Simulation summary

Mo [Im-3m], fluorine at an interstitial site (F_{i}), p(HF) = p(H2) = 1 bar, assuming no compound formation by r2SCAN (remark: not checked against measurements) → log10 of the equilibrium concentration of dissolved F in atoms per host atom at 100 °C -61.1, log10 of the equilibrium concentration of dissolved F in atoms per host atom at 400 °C -35.8, log10 of the equilibrium concentration of dissolved F in atoms per host atom at 800 °C -23.9
ordered Sc0.125Al0.875N [Cm], ruthenium incorporated on the scandium sublattice (RuSc), ordered alloy, elemental reference states for all atomic chemical potentials by HSE06 (remark: a hybrid suits this metal reservoir poorly; not checked against measurements) → formation energy E_f of the defect with charge -1 for a Fermi level at the top of the valence band 9.96 eV, formation energy E_f of the defect with charge -2 for a Fermi level at the top of the valence band 14.28 eV
(010) surface of fluorinated β-Ga2O3, 11.6 F atoms/nm², ligand transfer F* + Zn(C2H5)2 → C2H5* + ZnF(C2H5), which hands C2H5 to a top Ga atom (originally bonded to 3 F and 2 O), 1.37 nm² slab cell by r2SCAN+rVV10 (remark: its electronic state is in doubt; the surface is metastable, as it has a lower form) → ZPE correction to E_ads before reaction 0 eV
Si(NH2)2F-NHSiH3 + H3O⁺ acid hydrolysis reaction in water (Si–N cleavage, silicon nitride cluster model), 1 further explicit water, etchant at 1 mol/L, associative path by r2SCAN-D4/SMD//B3LYP-D4 (remark: this method missed its lab check; the change with temperature is unreliable; probably overstates the barrier, as another protonated group would leave first; with so few waters the separated reactants lie too high, so the etchant seems too reactive; ωB97M-V's Si-N barriers are far below those from measured etch rates) → log10 of the Eyring rate constant per bond (s⁻¹) at 80 °C and 1 M etchant 2.8, log10 of the Eyring rate constant per bond (s⁻¹) at 160 °C and 1 M etchant 4.4
wet-etch step in which aqueous F⁻ breaks the Ge-Si bond of the SiGe cluster model Ge(SiH3)(OH)2-SiH3, 3 extra explicit H2O, [etchant] = 1 M, associative pathway by LC-ωPBE-D3(BJ)/SMD//B3LYP-D4 (remark: this method missed its lab check) → G(reactant complex) − G(separated reactants) at 25 °C 29.6 kJ mol⁻¹, ΔG of TS1 for Ge-F bond formation at 25 °C with respect to the separate reactants 51.7 kJ mol⁻¹, G(first intermediate, adduct) − G(separated reactants) at 25 °C 45.9 kJ mol⁻¹, Gibbs energy at 25 °C of the second transition state, where the germanium–silicon bond breaks, referenced to infinitely separated reactants 141.6 kJ mol⁻¹, relative Gibbs energy ΔG of INT2 (bond cleaved, incoming group bound to the central atom, 25 °C, separated reactants as zero) 137.8 kJ mol⁻¹, relative Gibbs energy of the third transition state (hydrogen transfer, 25 °C, separated reactants = 0) 140.6 kJ mol⁻¹
pair of neutral H and Hg atoms in vacuum, lowest state found, referenced to the free atoms by scalar-relativistic PBE0 (remark: not checked against measurements) → potential energy of interaction with the atoms 1.3 Å apart 1.311 eV, potential energy of interaction with the atoms 1.4 Å apart 0.389 eV, potential energy of interaction with the atoms 1.5 Å apart -0.129 eV, potential energy of interaction with the atoms 1.6 Å apart -0.391 eV
pair of neutral O and Pd atoms in vacuum, interaction energy as a fraction of the bare internuclear repulsion, lowest state identified by scalar-relativistic r2SCAN (remark: not checked against measurements) → screening function of the repulsive pair potential at 1.1 Å 0.00497, screening function of the repulsive pair potential at 1.2 Å 0.00281, screening function of the repulsive pair potential at 1.3 Å 0.00132, screening function of the repulsive pair potential at 1.4 Å 0.000321, screening function of the repulsive pair potential at 1.5 Å -0.000331, screening function of the repulsive pair potential at 1.6 Å -0.000733
gas-phase electron-impact dissociative ionization e + MoF(OH) → MoF⁺ + OH + 2e by r2SCAN-D4//ωB97X-D3(BJ) (remark: not checked against measurements) → 0 K thermochemical limit for the reaction 12.37 eV
free-standing (101) slab of polar orthorhombic (Pca21) Hf0.5Zr0.5O2 with 8 cation layers, alternating hafnium and zirconium planes, polar direction c, 1 by 2 cell of area 74 Å² in which the positive face gains 3 OH⁻ and the negative face gains 3 H⁺ by r2SCAN+rVV10 (remark: not checked against measurements) → layer-averaged cation Bader charge (cation layer 7, numbered from the positive face of the polarisation) 2.66 e, layer-averaged cation Bader charge (cation layer 8, numbered from the positive face of the polarisation) 2.60 e
wurtzite GaN with 16.7% Mg and 8.33% Nb on the cation sublattice, σ = 0, single SQS configuration, Ga36Mg8Nb4N48 by PBEsol (remark: the same calculation in r2SCAN+rVV10 missed its lab check) → high-frequency relative permittivity ε∞ perpendicular to c 6.15, electronic contribution-only relative permittivity ε∞,33, 3 ∥ c 6.35
a-In–Ga–Zn–O with cation ratio In:Ga:Zn = 1:3:2, O atom (of a hydroxyl; neighbours Ga at 1.85 Å (which has 4 O), Zn at 2.12 Å (5 O); H at 0.968 Å; 0.97 Å from the defect) at interstitial H (charge +1; as a hydroxyl; nearest metals Ga at 2.4 Å, Zn at 2.5 Å, Zn at 2.8 Å, Zn at 2.9 Å and Zn at 2.9 Å) by r2SCAN (remark: such values missed their lab check; a learned potential made the glass) → NQCC C_Q for ¹⁷O 7.19 MHz, asymmetry parameter η of the electric field gradient tensor 0.74
gas-phase dissociative electron attachment e⁻ + RhCp(CO)(PF3) → RhCp(CO)⁻ + PF3 by ωB97M-V//ωB97X-D3(BJ) (remark: not checked against measurements) → 0 K thermochemical limit for the reaction 0.83 eV
a C dangling bond (backed by three Si) near the interface of Al2O3 on 4H-SiC(0001), 0.9 Å into the 4H-SiC from interface 2, the C face, (000-1), of 4H-SiC against Al2O3, total charge 0, reaction: C• + H2 → C-H + H by r2SCAN (remark: one path at one site in one model; the released atom ends up bonded, not free; the products have a lower arrangement; the same calculation in HSE06 missed its lab check) → energy change from the isolated neutral dangling bond and gaseous H2 to the final state 0.61 eV
clean (110) surface of AlAs, reaction SiH4(g) → SiH3* + H* (dissociative adsorption; SiH3 goes to the As atom and H to the Al atom) at two bonded surface atoms (bare Al and bare As), A_cell = 1.36 nm² by rev-vdW-DF2//r2SCAN+rVV10 (remark: not checked against measurements) → E_ads before reaction (negative = bound) -0.40 eV, E_rxn of the product vs. separated reactants -0.68 eV
NH3 on acac-precovered Rh(111) (1.3 acac/nm²), 1.57 nm² cell, acac: acetylacetonate by rev-vdW-DF2 (remark: this method missed its lab check on clean surfaces) → adsorbate binding energy (negative = attractive) -1.28 eV
sinoite (Si2N2O), vacant oxygen site (VO), charge +1, spin 1/2, about Cs symmetry, nucleus: O with 2 Si at 1.62 to 1.63 Å, 3.62 Å from the atom with the most spin, mean of 2 alike by HSE06 (remark: this charge is never the stable one) → ¹⁷O hyperfine coupling (Axx + Ayy + Azz)/3 -3.35 MHz, anisotropic part b of the ¹⁷O hyperfine interaction (A∥ = a_iso + 2b) -0.36 MHz, quadrupolar coupling constant χ of oxygen-17 -5.40 MHz, ηQ 0.10, spin-up minus spin-down electron count in the atom's Voronoi cell 0.002 electrons, atomic p spin population ρp (PAW sphere) 0.001 electrons
amorphous In-Ga-Zn oxide (In:Ga:Zn = 5:1:6), Zn atom (bonded to 4 O; 3.45 Å from the defect) at an O vacancy holding one H (charge -1; as H on metal; the missing O was bonded to 1 In and 3 Zn; nearest metals Zn at 1.6 Å, Zn at 1.8 Å, In at 2.0 Å, Zn at 2.2 Å and Zn at 3.1 Å) by r2SCAN (remark: not checked against measurements; a learned potential made the glass; it may ionize in a larger cell; metals trap two of the electrons, and in HSE06 such forms are almost never as stable as charge +1; without the cell's charged background, about 0.2 eV higher per unit of positive charge; with the core hole its sign may differ) → Zn 1s BE shift (initial state only) vs. mean Zn BE of the defect-free film 0.07 eV, initial-state chemical shift of the Zn 1s XPS binding energy from the same atom's defect-free value 0.07 eV
reaction Pt(MeCp)(CH2)(CH3)2* → Pt(MeCp)(CH3)2* + CH2* on Si-terminated PtSi(011) (axes b < a < c) by r2SCAN+rVV10//rev-vdW-DF2 (remark: this method puts whole depositions too far uphill) → energy of reaction with all species adsorbed separately -0.13 eV
Al segregated at the fcc Cu Σ5 (310)[001] symmetric tilt GB, on Cu sites, solute coverage 2.47 atoms/nm² by r2SCAN → smallest distance between an aluminum atom and any copper atom 2.59 Å, net Bader charge of the Al solute atom 1.42 e, change in grain boundary normal expansion with respect to the clean boundary 0.03 Å
bare W(110) surface, reaction Ru(tmm)(CO)3 → C7H5O3Ru* + H* (by C-H scission; Ru(tmm)(CO)3 = tricarbonyl(trimethylenemethane)ruthenium) at a full inhibitor layer of pyridine (bound by pyridine → C5H4N* + ½ H2; 4.7 per nm²), less one molecule per cell,, 10 Pa gas pressure, 1.48 nm² cell by transition-state theory on r2SCAN+rVV10 (remark: not checked against measurements; assumes that the H is carried off; from a constrained structure, not a true saddle; the inhibitors move aside, over an unknown barrier; the top may be a constrained point on the way into the layer; with estimated vibrations) → log10(r_net / s⁻¹) per site at 150 °C, competing reactions neglected -2.8, log10(r_net / s⁻¹) per site at 250 °C, competing reactions neglected -2.9, log10(r_net / s⁻¹) per site at 350 °C, competing reactions neglected -2.9
zinc-blende Si0.5Ge0.5, interstitial silicon (Si_{i}), ordered compound, not a random alloy, M_tot(q = +1) = 1 μB, M_tot(q = 0) = 0 μB by DD-r2SCAN (remark: one charge is never the lowest (negative U)) → generalised configuration coordinate offset ΔQ between the +1 and 0 charge states 5.31 amu^½ Å, max. atomic displacement, +1/0 0.69 Å
α-Al2O3, gold at an interstitial site (Au_{i}), μ_tot(q = +2) = 1 μB, μ_tot(q = +1) = 0 μB by r2SCAN (remark: the same atoms are lower as another defect; it has rearranged away from the named sites) → generalised configuration coordinate offset ΔQ between the +2 and +1 charge states 5.76 amu^½ Å, max. atomic displacement, +2/+1 0.39 Å
RuO(cymene) adsorbed on Ru(10-15), cymene: p-cymene by rev-vdW-DF2 (remark: this method missed its lab check; a bond is so stretched that an adsorbate may be little more than its pieces) → formation energy ΔEf with respect to solid ruthenium and gaseous CH4, H2O and H2 5.77 eV
fluorosilicate glass (SiOF) with 7% F (modelled as Si36F8O68), reaction Si-F + NH3 → Si-NH2 + HF of one molecule with one Si-F bond, at one 1.58 Å bond picked as typical, with the attacked Si bonded to F at 1.58, O at 1.60, O at 1.62 and O at 1.62 Å, and the leaving F to 1 Si by PBE0-D3(BJ) on r2SCAN+rVV10 geometries (remark: barely checked against measurements; the glass is a bond-switching model; probably about 0.2 eV too low, to judge by coupled cluster on molecules) → saddle-point energy (isolated molecule + pristine glass taken as zero) 0.95 eV, activation barrier ΔE‡ referenced to the molecule's most stable precursor state at the bond 1.35 eV
gas-phase reaction Co(EtCp)2 → Co(EtCp)(CH3) + cyclo[C(CH2)CHCHCHCH] by optB88-vdW//PBE0-D3(BJ) (remark: not checked against measurements; a ground state's spin is unsure) → ΔrH(298 K) 325.0 kJ mol⁻¹
Zn2AuAg [Fm-3m] by HSE06 (remark: not checked against measurements) → G/A (ballistic) across (001) 0.887 ×10¹⁵ S/m², G/A (ballistic) across (110) 0.867 ×10¹⁵ S/m², G/A (ballistic) across (111) 0.901 ×10¹⁵ S/m², mean ballistic G/A, averaged over all planes 0.883 ×10¹⁵ S/m²
polar orthorhombic (Pca21) ZrO2, (011) film, biaxial in-plane strain of +3% by r2SCAN+rVV10 → mean Z* of Zr 5.36 e, mean Z* of O -2.68 e
α-cristobalite SiO2(101) with 4.9 single silanols per nm², etch step (*NH)(*O)2SiF + HF(g) + NH3(g) → (*NH)(*O)SiF2 + *OH + NH3(g) (HF breaking the Si-O back bond, with NH3 as the proton's relay; NH in place of one of the site's O neighbours), 1.63 nm² cell by transition-state theory on rev-vdW-DF2//r2SCAN+rVV10 (remark: r2SCAN+rVV10 missed its lab check on barriers; a barrierless path may exist; a lower adsorbed state, with the proton already passed, may exist; the products lie above the transition state; the saddle may be that of another motion) → log10 of the forward rate constant (s⁻¹) at 25 °C, starting from the adsorbed reactant -8.3, log10 of the forward rate constant (s⁻¹) at 250 °C, starting from the adsorbed reactant 0.6, log10 of the forward rate constant (s⁻¹) at 600 °C, starting from the adsorbed reactant 5.4
reaction of the silicon oxynitride model cluster Si(NH2)(OH)2-OSiH3 with HF in water to break the Si–O bond, 3 extra explicit H2O, [etchant] = 1 M, associative pathway by PBE0-D3(BJ)/SMD//B3LYP-D4 (remark: this method missed its lab check; probably overstates the barrier, as another protonated group would leave first) → Gibbs free energy of activation ΔG‡ at 25 °C for the greatest climb from the reactants or any previously reached minimum 73.9 kJ mol⁻¹, log10 of the Eyring rate constant per bond (s⁻¹) at 25 °C and 1 M etchant -0.1
gas-phase silylation CoCp(CO)2 + SiH4 → Co(SiH3)(CO)2 + CpH by ωB97X-D3(BJ) (remark: a ground state's spin is unsure) → entropy change of the reaction at 298 K and 1 bar 74.5 J/(mol K), ΔZPE of reaction -4.0 kJ mol⁻¹
surface reaction Ir(PF3)2(a) → Ir(PF3)(a) + PF3(a) over Si-terminated IrSi(011) (axes b < a < c) by harmonic transition-state theory on rev-vdW-DF2 (remark: this method missed its lab check on barriers) → base-10 logarithm of the forward reaction rate constant in s⁻¹ at 200 °C -0.6, base-10 logarithm of the forward reaction rate constant in s⁻¹ at 300 °C 1.7, base-10 logarithm of the forward reaction rate constant in s⁻¹ at 400 °C 3.3, log10 of the reverse rate coefficient in s⁻¹ per surface site at 300 °C, for unit coverages of the reacting species 6.1
a-In–Ga–Zn–O with cation ratio In:Ga:Zn = 2:1:3, In atom (neighbours O at 2.05, 2.10, 2.17, 2.18 and 2.20 Å; nearest metal Zn at 3.00 Å; 3.73 Å from the defect) at interstitial H (charge +1; as a hydroxyl; nearest metals Zn at 2.3 Å, Zn at 2.3 Å, Zn at 2.7 Å, Zn at 2.7 Å and Ga at 2.8 Å) by HSE06 on r2SCAN geometries (remark: such values missed their lab check, which had only other elements; a learned potential made the glass) → ¹¹⁵In NQCC (C_Q) 37 MHz, asymmetry parameter η of the electric field gradient tensor 0.74